monoclinic Sc₅O₇ (C2/m, #12) by r2SCAN → interband contribution to ε2 at 0.5 eV 5.9, interband contribution to ε2 at 0.75 eV 3.8, interband contribution to ε2 at 1 eV 5.3, interband contribution to ε2 at 1.25 eV 3.8, interband contribution to ε2 at 1.5 eV 2.4, interband contribution to ε2 at 2 eV 0.79
Ni2RhZnC (P4/mmm) by r2SCAN → interband contribution to ε2 at 0.5 eV 22, interband contribution to ε2 at 0.75 eV 39, interband contribution to ε2 at 1 eV 37, interband contribution to ε2 at 1.25 eV 34, interband contribution to ε2 at 1.5 eV 24, interband contribution to ε2 at 2 eV 17
tetragonal La₂MgZn₄Si₃ (P4̄m2, #115) by r2SCAN → interband contribution to ε2 at 0.5 eV 63, interband contribution to ε2 at 0.75 eV 39, interband contribution to ε2 at 1 eV 38, interband contribution to ε2 at 1.25 eV 30, interband contribution to ε2 at 1.5 eV 23, interband contribution to ε2 at 2 eV 21
Sr2Cu3InGe4 (P-4m2) by r2SCAN → interband contribution to ε2 at 3 eV 14, interband contribution to ε2 at 5 eV 7.2
Y2AsSe (I41/amd) by r2SCAN → interband contribution to ε2 at 0.5 eV 18, interband contribution to ε2 at 0.75 eV 5.6, interband contribution to ε2 at 1 eV 2.4, interband contribution to ε2 at 1.25 eV 1.2, interband contribution to ε2 at 1.5 eV 0.79, interband contribution to ε2 at 2 eV 0.67
VMo2Al (P42/mmc) by r2SCAN → interband contribution to ε2 at 3 eV 23, interband contribution to ε2 at 5 eV 11
tetragonal Ir₂ZnGe (P4/mmm, #123) by r2SCAN → interband contribution to ε2 at 0.5 eV 29, interband contribution to ε2 at 0.75 eV 26, interband contribution to ε2 at 1 eV 24, interband contribution to ε2 at 1.25 eV 22, interband contribution to ε2 at 1.5 eV 21, interband contribution to ε2 at 2 eV 19
Ba4AuZn (P4/mmm) by r²SCAN+rVV10 → interband contribution to ε2 at 3 eV 4.8, interband contribution to ε2 at 5 eV 3.3
orthorhombic BaPdAl₄ (Pmma, #51) by r2SCAN → interband contribution to ε2 at 3 eV 17, interband contribution to ε2 at 5 eV 5.1
tetragonal Ba₂RhAu₃In₄ (P4̄m2, #115) by r2SCAN → interband contribution to ε2 at 0.5 eV 80, interband contribution to ε2 at 0.75 eV 48, interband contribution to ε2 at 1 eV 35, interband contribution to ε2 at 1.25 eV 21, interband contribution to ε2 at 1.5 eV 22, interband contribution to ε2 at 2 eV 14
tetragonal Cu₂ZnAl (P4/mmm, #123) by r2SCAN → interband contribution to ε2 at 3 eV 18, interband contribution to ε2 at 5 eV 5.4
Ca2Au3Zn4Ga (P-4m2) by r2SCAN → interband contribution to ε2 at 0.5 eV 81, interband contribution to ε2 at 0.75 eV 51, interband contribution to ε2 at 1 eV 40, interband contribution to ε2 at 1.25 eV 28, interband contribution to ε2 at 1.5 eV 27, interband contribution to ε2 at 2 eV 13
monoclinic YAg₄Zn (C2/m, #12) by r2SCAN → interband contribution to ε2 at 3 eV 9.9, interband contribution to ε2 at 5 eV 5.2
Rb2Pt2Cd (R-3m) by r²SCAN+rVV10 → interband contribution to ε2 at 3 eV 3.1, interband contribution to ε2 at 5 eV 2.6
trigonal Ba₃Bi₂ScO₉ (P3̄m1, #164) by r2SCAN → interband contribution to ε2 at 3 eV 1.5, interband contribution to ε2 at 5 eV 1.5
tetragonal MgPt₆In (P4/mmm, #123) by r2SCAN → interband contribution to ε2 at 3 eV 13, interband contribution to ε2 at 5 eV 6.3